Computed values

At the HSE06 level, C substituting for Si close to the interface of SiO2 with the polar 4H-SiC surfaces (5.2 Å from the C-face 4H-SiC (000-1) interface (interface 2) into the amorphous SiO2, bonded to 4 O) (remark: one site in one model; this method missed its lab check) shows a disproportionation energy U_eff for 2 D^q → D^(q+1) + D^(q−1), q = 0 of 5.67 eV. According to HISS, interstitial O near the SiO2/Si0.75Ge0.25(001) interface, with the Si0.75Ge0.25 strained to Si (2.4 Å from interface 1 in a-SiO2, bonded to 2 Si for q = 0 and to 2 Si for q = -2) (remark: one site in one model; the defect moves or rebonds away from this site; its depth differs with its charge; the same calculation in HSE06 missed its lab check) has a disproportionation energy U_eff for 2 D^q → D^(q+1) + D^(q−1), q = -1 of 0.85 eV. According to TASK, a Ga vacancy near the interface of pseudomorphic Al0.5Ga0.5N on GaN(0001) (1.0 Å into the Al0.5Ga0.5N from interface 2, the N face, (000-1), of GaN against Al0.5Ga0.5N, at a site bonded to 4 N) (remark: one site in one model; a broken-symmetry spin state; the same calculation in HSE06 missed its lab check) has a disproportionation energy U_eff for 2 D^q → D^(q+1) + D^(q−1), q = 0 of 0.80 eV. According to TASK, indium on the hafnium site near the interface of a-HfO2 on a-In3GaZn2O8 (5.6 Å from interface 2 in a-HfO2, coordinated by 6 O) (remark: one site in one model; involves a charge at which the stack's own anions bond to each other; the same calculation in HSE06 missed its lab check) has a disproportionation energy U_eff for 2 D^q → D^(q+1) + D^(q−1), q = 0 of -0.26 eV.